1. reaction Ru(EtCp)2* → Ru(EtCp)* + (EtCp)* on Ru(10-15) precovered with 5.9 NH per nm², surface cell area 1.69 nm²: r²SCAN+rVV10//rev-vdW-DF2 (remark: the same calculation in rev-vdW-DF2 missed its lab check on clean surfaces' barriers; the layer rearranges into a higher form than its reference, and a lower one may exist; an adsorbate's ring lies on the surface, and has nearly left its metal; an adsorbed state may be short-lived; the barrier may be too high, as the path starts above the reactants' lowest state; the search may have missed a lower arrangement of the layer) activation energy (E_a) relative to the adsorbed reactant state 0.59 eV
2. the reaction cyclo[C(CF3)CHC(CF3)OSiHO]* → cyclo[C(CF3)CHC(CF3)OSiO]* + H* on Cu(111): RPBE//rev-vdW-DF2 (remark: the top lies below the separated reactants or products) activation energy (E_a) relative to the adsorbed reactant state -0.19 eV
3. reaction Al(iPr-amd)(CH₃)* → Al(CH₃)* + iPr-amd* on Al-terminated Ni₂Al₃(101̄1), iPr-amd: N,N'-diisopropylacetamidinate: r²SCAN+rVV10//rev-vdW-DF2 (remark: the same calculation in rev-vdW-DF2 missed its lab check; DFT didn't follow the whole path) activation energy (E_a) relative to the adsorbed reactant state 1.48 eV
4. bond scission of adsorbed RhO₂ that gives RhO* and O* on rhodium (100): RPBE//rev-vdW-DF2 activation energy (E_a) relative to the adsorbed reactant state 0.43 eV
5. C₂H₆* → C₂H₅* + H* on θ-CuAl₂(101) (Al/Cu-terminated): optB88-vdW//rev-vdW-DF2 (remark: the same calculation in rev-vdW-DF2 missed its lab check) activation energy (E_a) relative to the adsorbed reactant state 1.63 eV, E_TS relative to the gas-phase reactant 1.38 eV
6. CH₃C(C)NC(CH₂)NC(CH₂)CH₂(ads) → CH₃C(C)NCCH₂(ads) + CH₂C(CH₂)N(ads) on η2-phase CuAl(001), Al/Cu-terminated, Miller indices referred to axes b < c < a: RPBE//rev-vdW-DF2 activation energy (E_a) relative to the adsorbed reactant state 1.02 eV
7. the reaction CH2NN* → CH2* + N2* on Pt(111): r²SCAN+rVV10//rev-vdW-DF2 (remark: the same calculation in rev-vdW-DF2 missed its lab check) activation energy (E_a) relative to the adsorbed reactant state 0.42 eV
8. reaction Hf(NH3)(Cp)* → Hf(Cp)* + NH3* on Hf/N-terminated HfN(100): RPBE//rev-vdW-DF2 (remark: only an estimate, as no saddle converged) activation energy (E_a) relative to the adsorbed reactant state 0.09 eV
9. CH₃CH(CH₃)NCHCH₃* dissociation to CH₃CH(CH₃)NCCH₃* + H* on the CoSi₂(110) surface exposing both Co and Si: RPBE//rev-vdW-DF2 activation energy (E_a) relative to the adsorbed reactant state 0.58 eV, E_TS relative to the gas-phase reactant 0.14 eV
10. reaction Co(iPr-amd)2* → Co(CH3CH(CH2)NC(CH3)NCH(CH3)CH3)(iPr-amd)* + H* on Co/Si-terminated CoSi(100) precovered with 5.1 Cl per nm², 1.56 nm² cell, iPr-amd: N,N'-diisopropylacetamidinate: optB88-vdW//rev-vdW-DF2 (remark: the same calculation in rev-vdW-DF2 missed its lab check on clean surfaces' barriers; includes a transfer of charge that depends on the cell, and is probably overstated; the surface itself rearranges; the layer rearranges into a higher form than its reference, and a lower one may exist) activation energy (E_a) relative to the adsorbed reactant state 1.50 eV
11. reaction Hf(MeCp)2(CH3)* → Hf(MeCp)2* + CH3* on Si-terminated HfSi(210) (axes b < c < a): optB88-vdW//rev-vdW-DF2 (remark: the same calculation in rev-vdW-DF2 missed its lab check) activation energy (E_a) relative to the adsorbed reactant state 0.99 eV
12. MoO₂F₂* → MoOF₂* + O* on Mo(110) precovered with 14.3 Al/nm², surface cell area 1.12 nm²: RPBE//rev-vdW-DF2 (remark: an adsorbed state may be short-lived; it may split as it lands) activation energy (E_a) relative to the adsorbed reactant state 0.36 eV
13. Al(C₂H₅)(acac)* → Al(C₂H₅)* + acac* over the Al-terminated NiAl(100) slab, acac: acetylacetonate: rev-vdW-DF2 (remark: this method missed its lab check; the saddle has no imaginary mode on a rigid slab) activation energy (E_a) relative to the adsorbed reactant state 0.92 eV
14. reaction Ti(CH3)2Cp2* → Ti(CH3)2(Cp)* + (Cp)* on Si-terminated C54-TiSi2(111) precovered with 7.7 CH3 per nm², surface cell area 1.82 nm²: optB88-vdW//rev-vdW-DF2 (remark: the same calculation in rev-vdW-DF2 missed its lab check on clean surfaces' barriers; the surface itself rearranges; only an estimate, as no saddle converged) activation energy (E_a) relative to the adsorbed reactant state 2.88 eV, E_TS relative to the gas-phase reactant 2.07 eV
15. SiH₂Cl₂* → SiHCl₂* + H* on Ni/Si-terminated NiSi(111) with 1.7 preadsorbed CH₂CHCH₂ per nm², surface cell area 1.16 nm²: optB88-vdW//rev-vdW-DF2 (remark: the same calculation in rev-vdW-DF2 missed its lab check on clean surfaces' barriers; the saddle is mainly another motion than the bond's breaking) activation energy (E_a) relative to the adsorbed reactant state 0.24 eV, reverse E_a relative to isolated adsorbed products 1.52 eV, E_TS relative to the gas-phase reactant -0.29 eV, transition-state destabilisation relative to the clean surface, both energies referenced to the gas (positive = less stable) -0.07 eV
16. SiH₃Cl* → SiH₃* + Cl* on Si-terminated TaSi₂(101̄2) with 11.8 Si/nm² preadsorbed, surface cell area 1.53 nm²: RPBE//rev-vdW-DF2 (remark: the reactant is unbound in this method, so this means little) activation energy (E_a) relative to the adsorbed reactant state 0.54 eV